Simulation summary

compound, space group, system, functional, substitution energy [eV]
FeCo3Si4, #146, "As_Si defect (next to 6 Co, 1 Fe and 6 Si), 1 in 16", r²SCAN, 1.48
Sc4HfRu, #123, "W_Sc defect (13-fold site), 1 in 16", GGA-PBEsol, 1.61